Computed values

crystal, symmetry, case, functional, remark, ionisation energy [eV]
ErMoB₄, Pbam, "(0 1 0) facet, B termination above B and Er, from the bulk band edges", r2SCAN, 4f levels left out, 4.57